Computed values

Q: What does r2SCAN+rVV10 give for CaLa5Te8 (I-4)?
A: The per-atom electron population of the occupied La(5d) states is 2.0, the per-atom electron population of the occupied La(4f) states is 0.2, the barycentre of the filled part of the La 4f band referenced to the Fermi energy is -2.71 eV, the per-atom electron population of the occupied Te(5s) states is 1.7, the barycentre of the filled part of the Te 5s band referenced to the Fermi energy is -12.15 eV and the per-atom electron population of the occupied Te(5p) states is 4.6.

Q: What does r²SCAN give for Ca2Cu2Ga3 (C2/m)?
A: The per-atom electron population of the occupied Cu(3d) states is 9.7, the barycentre of the filled part of the Cu 3d band referenced to the Fermi energy is -3.58 eV, the per-atom electron population of the occupied Ga(4s) states is 1.3, the barycentre of the filled part of the Ga 4s band referenced to the Fermi energy is -6.45 eV, the per-atom electron population of the occupied Ga(4p) states is 2.8 and the barycentre of the filled part of the Ga 4p band referenced to the Fermi energy is -2.90 eV.

Q: What does r2SCAN+U give for SrNi2(PO4)2·2H2O (C2/m)?
A: The per-atom electron population of the occupied Ni(3d) states is 8.2, the normalized first moment of the occupied Ni 3d projected density of states about the VBM is -2.50 eV, the per-atom electron population of the occupied H(1s) states is 0.4, the normalized first moment of the occupied H 1s projected density of states about the VBM is -8.24 eV, the per-atom electron population of the occupied P(3p) states is 1.0 and the normalized first moment of the occupied P 3p projected density of states about the VBM is -5.21 eV.

Task: estimate the r2SCAN+rVV10 result for Y8GaGe3Te4 (R-3m).
Answer: per-atom electron population of the occupied Te(5p) states 4.6 and barycentre of the filled part of the Te 5p band referenced to the Fermi energy -3.44 eV